rhombohedral magnesium aluminum gallium selenide (Mg3AlGaSe6) (R3m), +3% [1-100] uniaxial strain, lateral dimensions fixed / HSE06+D3(BJ) / calculated minimum direct band gap 0.467 eV